| Compound | Case | Theory | Remark | Transition level (0/2-) below E$_{c}$ [eV] | Transition level (0/2-) above E$_{v}$ [eV] |
|---|---|---|---|---|---|
| interstitial O in amorphous InGaZnO4 (cooled at 3 K/ps) | at a site where it rests at charge 0 as a peroxide ion, with O bonded to Ga at 1.93 Å, Ga at 1.94 Å, and O bonded to In at 2.25 Å, Zn at 2.38 Å | DD-PBE0 | a learned potential made the glass; not checked against measurements, and a related check on crystals missed; one site in one model | 1.21 | 2.29 |